Computed values

Formula & System & Method & Remark & Initial-state In 1s binding-energy shift (relative to its element's mean in the defect-free film) [eV] & Initial-state In 1s binding-energy shift (relative to the same atom without the defect) [eV] \\
\hline
amorphous In-Ga oxide (In:Ga = 1:2) & In atom (bonded to 6 O; 2.72 Å from the defect) at interstitial H (charge -1; as a hydroxyl; nearest metals In at 2.4 Å, In at 2.7 Å, In at 2.7 Å, In at 2.8 Å and In at 3.0 Å) & r2SCAN meta-GGA & not checked against measurements; a learned potential made the glass; it may ionize in a larger cell; metals trap two of the electrons, and in HSE06 such forms are almost never as stable as charge +1; includes a lasting rearrangement of the glass; without the cell's charged background, about 0.2 eV higher per unit of positive charge; with the core hole its sign may differ & 0.10 & -0.20 \\
a-InGaO (In:Ga = 1:5) & In atom (bonded to 5 O; 3.50 Å from the defect) at an O vacancy holding one H (charge -1; as H on metal; the missing O was bonded to 3 Ga; nearest metals Ga at 1.9 Å, Ga at 2.0 Å, Ga at 2.6 Å, Ga at 3.2 Å and Ga at 3.4 Å) & r2SCAN meta-GGA & not checked against measurements; a learned potential made the glass; metals trap two of the electrons, and in HSE06 such forms are almost never as stable as charge +1; without the cell's charged background, about 0.2 eV higher per unit of positive charge; with the core hole its sign may differ & 0.33 & 0.00 \\
amorphous InGaZnO4 of low density (4.75 g/cm³) & In atom (bonded to 5 O; 2.54 Å from the defect) at an O vacancy (charge +2; the missing O was bonded to 2 In and 1 Ga; nearest metals Ga at 1.7 Å, In at 2.5 Å, In at 2.7 Å, Zn at 3.1 Å and In at 3.4 Å) & r2SCAN meta-GGA & not checked against measurements; a learned potential made the glass; without the cell's charged background, about 0.2 eV higher per unit of positive charge; with the core hole its sign may differ & 0.44 & 0.40 \\
a-In–Ga–Zn–O with cation ratio In:Ga:Zn = 5:1:3 & In atom (bonded to 6 O; 3.02 Å from the defect) at interstitial H (charge +1; as a hydroxyl; nearest metals In at 2.5 Å, In at 2.6 Å, In at 2.7 Å, In at 2.7 Å and In at 3.0 Å) & r2SCAN meta-GGA & not checked against measurements; a learned potential made the glass; without the cell's charged background, about 0.2 eV higher per unit of positive charge; with the core hole its sign may differ & 0.03 & 0.31 \\
a-InZnO (In:Zn = 5:1) & In atom (bonded to 5 O; to 6 O without the defect; 2.22 Å from the defect) at an O vacancy (charge +2; the missing O was bonded to 4 In; nearest metals In at 2.1 Å, In at 2.2 Å, In at 2.4 Å, In at 2.8 Å and In at 3.6 Å) & r2SCAN meta-GGA & not checked against measurements; a learned potential made the glass; without the cell's charged background, about 0.2 eV higher per unit of positive charge; with the core hole its sign may differ & 0.16 & 0.34 \\
amorphous In-Ga oxide (In:Ga = 3:1) & In atom (bonded to 6 O; 3.76 Å from the defect) at interstitial H (charge -1; as H on metal; nearest metals In at 1.8 Å, In at 2.0 Å, Ga at 2.8 Å, In at 3.0 Å and Ga at 3.1 Å) & r2SCAN meta-GGA & not checked against measurements; a learned potential made the glass; usually not the lowest form at this charge; without the cell's charged background, about 0.2 eV higher per unit of positive charge; with the core hole its sign may differ & -0.12 & -0.21 \\
a-In–Ga–Zn–O with cation ratio In:Ga:Zn = 3:1:1 & In atom (with a share of the trapped electrons; neighbours O at 2.14, 2.17, 2.20 and 2.34 Å; nearest metal Ga at 2.73 Å; 1.45 Å from the defect) at an O vacancy (charge 0; the missing O was bonded to 2 In, 1 Ga and 1 Zn; nearest metals In at 1.4 Å, Ga at 1.7 Å, Zn at 2.5 Å, In at 2.5 Å and In at 3.7 Å) & r2SCAN meta-GGA & not checked against measurements; a learned potential made the glass; with the core hole its sign may differ & 0.28 & 0.63 \\
a-In–Ga–Zn–O with cation ratio In:Ga:Zn = 4:1:1 & In atom (bonded to 6 O; 2.78 Å from the defect) at an O vacancy holding two H (charge +2; as one H on metal and a hydroxyl; the missing O was bonded to 4 In; nearest metals In at 2.1 Å, In at 2.2 Å, In at 2.3 Å, In at 2.7 Å and In at 3.6 Å) & r2SCAN meta-GGA & not checked against measurements; a learned potential made the glass; includes a lasting rearrangement of the glass; without the cell's charged background, about 0.2 eV higher per unit of positive charge; with the core hole its sign may differ & -0.36 & 0.21 \\
amorphous In-Ga oxide (In:Ga = 1:1) & In atom (bonded to 4 O and 1 H; to 5 O without the defect; 1.98 Å from the defect) at interstitial H (charge -1; as H on metal; nearest metals Ga at 1.8 Å, In at 2.0 Å, In at 2.7 Å, In at 3.1 Å and In at 3.4 Å) & r2SCAN meta-GGA & not checked against measurements; a learned potential made the glass; usually not the lowest form at this charge; includes a lasting rearrangement of the glass; without the cell's charged background, about 0.2 eV higher per unit of positive charge; with the core hole its sign may differ & -0.24 & -0.29 \\
a-InZnO (In:Zn = 2:1) & In atom (bonded to 6 O; 3.17 Å from the defect) at interstitial H (charge -1; as a hydroxyl; nearest metals Zn at 2.6 Å, In at 2.7 Å, In at 2.8 Å, Zn at 2.9 Å and In at 3.1 Å) & r2SCAN meta-GGA & not checked against measurements; a learned potential made the glass; it may ionize in a larger cell; metals trap two of the electrons, and in HSE06 such forms are almost never as stable as charge +1; without the cell's charged background, about 0.2 eV higher per unit of positive charge; with the core hole its sign may differ & -0.23 & -0.34 \\
a-In–Ga–Zn–O with cation ratio In:Ga:Zn = 5:1:6 & In atom (with a share of the trapped electrons; neighbours O at 2.10, 2.10 and 2.13 Å; nearest metal In at 2.86 Å; 1.85 Å from the defect) at an O vacancy (charge 0; the missing O was bonded to 2 In and 2 Zn; nearest metals Zn at 1.7 Å, In at 1.8 Å, In at 2.0 Å, Zn at 2.4 Å and Zn at 3.1 Å) & r2SCAN meta-GGA & not checked against measurements; a learned potential made the glass; with the core hole its sign may differ & 0.56 & 0.33 \\
amorphous-phase In2O3 & In atom (bonded to 6 O; 3.92 Å from the defect) at an O vacancy holding one H (charge +1; as H on metal; the missing O was bonded to 4 In; nearest metals In at 1.9 Å, In at 2.2 Å, In at 2.3 Å, In at 2.5 Å and In at 3.7 Å) & r2SCAN meta-GGA & not checked against measurements; a learned potential made the glass; without the cell's charged background, about 0.2 eV higher per unit of positive charge; with the core hole its sign may differ & -0.27 & 0.02 \\
amorphous In-Ga-Zn oxide (In:Ga:Zn = 2:1:1) & In atom (bonded to 6 O; 3.68 Å from the defect) at an O vacancy (charge +2; the missing O was bonded to 2 In and 2 Zn; nearest metals Zn at 2.2 Å, Zn at 2.4 Å, In at 2.5 Å, In at 2.7 Å and Ga at 2.9 Å) & r2SCAN meta-GGA & not checked against measurements; a learned potential made the glass; includes a lasting rearrangement of the glass; without the cell's charged background, about 0.2 eV higher per unit of positive charge; with the core hole its sign may differ & 0.41 & 0.12 \\
a-In–Ga–Zn–O with cation ratio In:Ga:Zn = 3:1:2 & In atom (bonded to 5 O and 1 H; to 6 O without the defect; 1.88 Å from the defect) at interstitial H (charge -1; as H on metal; nearest metals Zn at 1.8 Å, In at 1.9 Å, Zn at 2.5 Å, In at 2.7 Å and Ga at 3.3 Å) & r2SCAN meta-GGA & not checked against measurements; a learned potential made the glass; usually not the lowest form at this charge; includes a lasting rearrangement of the glass; without the cell's charged background, about 0.2 eV higher per unit of positive charge; with the core hole its sign may differ & -0.11 & 0.14 \\
amorphous In-Zn oxide (In:Zn = 1:1) & In atom (bonded to 6 O; 3.93 Å from the defect) at an O vacancy holding one H (charge +1; as H on metal; the missing O was bonded to 3 In and 1 Zn; nearest metals Zn at 2.0 Å, In at 2.2 Å, In at 2.2 Å, In at 2.7 Å and Zn at 3.3 Å) & r2SCAN meta-GGA & not checked against measurements; a learned potential made the glass; without the cell's charged background, about 0.2 eV higher per unit of positive charge; with the core hole its sign may differ & -0.06 & 0.08 \\
amorphous In-Zn oxide (In:Zn = 1:2) & In atom (bonded to 6 O; 2.73 Å from the defect) at interstitial H (charge -1; as a hydroxyl; nearest metals Zn at 2.5 Å, Zn at 2.5 Å, Zn at 2.6 Å, Zn at 2.6 Å and In at 2.7 Å) & r2SCAN meta-GGA & not checked against measurements; a learned potential made the glass; it may ionize in a larger cell; metals trap two of the electrons, and in HSE06 such forms are almost never as stable as charge +1; without the cell's charged background, about 0.2 eV higher per unit of positive charge; with the core hole its sign may differ & -0.30 & 0.08 \\
a-In–Ga–Zn–O with cation ratio In:Ga:Zn = 10:1:1 & In atom (bonded to 6 O; 2.51 Å from the defect) at interstitial H (charge +1; as a hydroxyl; nearest metals Zn at 2.2 Å, In at 2.5 Å, In at 2.6 Å, In at 2.7 Å and In at 2.9 Å) & r2SCAN meta-GGA & not checked against measurements; a learned potential made the glass; without the cell's charged background, about 0.2 eV higher per unit of positive charge; with the core hole its sign may differ & -0.16 & 0.13 \\
a-In–Ga–Zn–O with cation ratio In:Ga:Zn = 1:2:1 & In atom (with a share of the trapped electrons; neighbours O at 2.12, 2.17, 2.26 and 2.28 Å; nearest metal Ga at 2.64 Å; 1.74 Å from the defect) at an O vacancy (charge 0; the missing O was bonded to 1 In and 2 Ga; nearest metals Ga at 1.4 Å, In at 1.7 Å, Ga at 2.9 Å, Zn at 3.3 Å and Ga at 3.4 Å) & r2SCAN meta-GGA & not checked against measurements; a learned potential made the glass; with the core hole its sign may differ & -0.07 & 0.01 \\